DFT results

Calculations on the protonolysis reaction B(CH3)(OCH3)2(g) + CH3OH(g) → B(OCH3)3(g) + CH4(g) with ωB97X-D3(BJ) yield a B-C distance (reacting bond in the first reactant) of 1.58 Å, a B-C Mayer bond order (reacting bond in the first reactant) of 1.20, a Hirshfeld charge on the B in the first reactant of 0.26 e, a H-O distance (reacting bond in the second reactant) of 0.96 Å and a H-O Mayer bond order (reacting bond in the second reactant) of 0.98.